- monoclinic Ta2O5 (100) on trigonal Se (10-10): r²SCAN+rVV10 with HSE06 band edges valence offset (film less substrate) -2.53 eV, conduction offset (film less substrate) 0.58 eV
- Ni3Sn4 on Cd2SeTe(001): r²SCAN with HSE06 band edges (remark: this method failed its lab check) electron barrier 0.18 eV, hole barrier 0.92 eV
- Y (0001)/LiTaO3 (10−10) interface: r²SCAN+rVV10 with HSE06 band edges electron barrier 0.54 eV
- IrSi3 on amorphous HfO2: DFT-r2SCAN (remark: a learned potential made the glass; this method failed a lab check: effective work function on HfO₂) effective work function 3.761 eV
- Ti2Pd on top of β-Ga2O3 (100): DFT-r2SCAN interface energy -2.95 J/m²
- δ-TaNi3 (100)/cubic AlAs (110): r²SCAN+rVV10 shortest distance across 2.31 Å, interface dipole 0.39 eV
- Sc (0001)/Ta2C (0001) interface: r²SCAN+rVV10 work of separation 3.95 J/m², work of adhesion (at most twice the metal's surface energy) 3.00 J/m², contact angle 0 degrees, spacing 2.56 Å
- cubic TiIr3 (100) on tetragonal Tb2O2Te (102): r²SCAN+rVV10 with HSE06 band edges (remark: this method failed a lab check: a barrier's change between two metals on one substrate; 4f levels left out) electron barrier 0.87 eV, hole barrier 0.90 eV
- cubic Ba2MgWO6 (100)/tetragonal BaSrTi2O6 (110) [perovskite (100)]: r²SCAN+rVV10 work of separation 2.86 J/m², shortest distance across 1.85 Å, interface dipole -2.84 eV
- orthorhombic MoGe2 (001)/chalcopyrite AgGaTe2 (101): r²SCAN+rVV10 shortest distance across 2.53 Å, interface dipole -0.48 eV
- Rh (100)/h-BN monolayer: r²SCAN+rVV10 unrelaxed work of separation 0.620 J/m², spacing 2.891 Å, work function of the contact 5.208 eV, change of vacuum level on adding the sheet -1.287 eV
- rhombohedral MoS2 (0001)/cubic MgAl2O4 (111): r²SCAN+rVV10 work of separation 0.86 J/m², shortest distance across 2.32 Å, interface dipole 1.14 eV
- cubic AlP (111)A/cubic Mg2Ge (111): r²SCAN+rVV10 work of separation 1.32 J/m², shortest distance across 2.59 Å, interface dipole 1.00 eV
- amorphous ZrO2 with a largely disordered Al3Pt metal gate, interfacial oxygen 4.5 nm⁻²: r²SCAN with HSE06 band edges (remark: a learned potential made the glass; doubtful) hole barrier 4.298 eV
- inverse perovskite Ti3InN (110) on TiO2 (101) (I41/amd): r²SCAN+rVV10 with HSE06 band edges (remark: this method failed a lab check: a barrier's change between two metals on one substrate) electron barrier 0.13 eV, hole barrier 3.47 eV
- Zr2Si on top of AlGaN2 (0001): DFT-r2SCAN interface energy -0.07 J/m²
- crystalline MoTa on amorphous Al2O3 with 4.5 O/nm² between them: r²SCAN with HSE06 band edges (remark: a learned potential made the glass; doubtful) hole barrier 3.954 eV
- InGaAs (In content 50%)/InAlAs (In content 50%) grown on InP(110): HSE06+SOC electron barrier from the first layer into the second 0.502 eV, hole barrier from the first layer into the second 0.274 eV, calculated first layer's gap 0.644 eV, calculated second layer's gap 1.420 eV
- amorphous ZrO2 with a crystalline NbVC2 metal gate, interfacial oxygen 7 nm⁻²: DFT-r2SCAN (remark: a learned potential made the glass) work function of the parted electrode 5.659 eV
- cubic LaRh2 (100)/tetragonal AgAuF4 (100): r²SCAN+rVV10 shortest distance across 2.18 Å, interface dipole -3.12 eV
- tetragonal AlGaAs2 (100) [zincblende (110)] on tetragonal ZnSnP2 (110): r²SCAN+rVV10 (remark: not checked against measurements) valence offset (film less substrate) 0.04 eV, conduction offset (film less substrate) 0.12 eV
- TaS2/MoSe2 monolayer: r²SCAN+rVV10 unrelaxed work of separation 0.367 J/m², spacing 3.164 Å, work function of the contact 6.133 eV, change of vacuum level on adding the sheet -0.546 eV
- B32 LiGa (100) on hexagonal AlN (10-10): r²SCAN+rVV10 with HSE06 band edges (remark: this method failed a lab check: a barrier's change between two metals on one substrate) electron barrier 2.72 eV, hole barrier 2.92 eV
- P42/mnm IrO2(100) on Pna21 ZnSiN2(010): r²SCAN+rVV10 with HSE06 band edges (remark: this method failed a lab check: a barrier's change between two metals on one substrate) electron barrier 2.83 eV, hole barrier 2.05 eV